DFT results

Cd2Mn3Te5 [R3m] was studied in PBEsol (remark: not the ground state), where its largest spin moment on one atom equals 4.309 μB.
Within PBEsol, a neutral nitrogen interstitial defect (N_i) in MnS [R-3m, #166] (28-atom cell) (remark: doubtful: the result may have an error that comes from the set-up or the analysis) is found to have a largest spin moment on one atom of 3.624 μB.